Computed values

ZrSi2 (space group Cmcm), (110) surface, outer planes as cut: Zr/Si/Si/Si at depths of 0.0/0.5/1.2/1.6 Å, axes: 3.7 × 14.8 × 3.7 Å
functional: rev-vdW-DF2
remark: not checked against measurements
work function: 3.47 eV
expt.: ZrSi2 (Cmcm): work function = 3.95 eV

polar orthorhombic ZrO₂ (space group Pca2_1) with 6.25% of the cations replaced by Al and 6.25% by Ta, ε_biax = -2%, (001) film, one Zr₂₈Al₂Ta₂O₆₄ SQS, monodomain, axes: 1 long, 3 along P (P = 0 in fluorite)
functional: r2SCAN+rVV10
remark: not checked against measurements
elastic constant C11: 424 GPa
elastic constant C22: 385 GPa
elastic constant C33: 397 GPa
elastic constant C23: 148 GPa
elastic constant C13: 127 GPa
elastic constant C12: 183 GPa

the reaction Pt(acac)* → Pt* + acac* on Pt(111), acac: acetylacetonate
functional: rev-vdW-DF2
Pt-O distance in the transition state (breaking bond): 3.33 Å
magnitude of the transition state's imaginary frequency (rigid slab): 68 cm-1
net Bader charge on the adsorbate in the transition state: -0.21 e
zero-point correction to the forward barrier: -0.06 eV

zincblende AlN with 37.5% Sc cation substitution, zero external stress, random alloy modelled by one Al₃₀Sc₁₈N₄₈ SQS
functional: r2SCAN
remark: the same calculation in HSE06 missed its lab check
computed band gap (counting any defect levels): 3.27 eV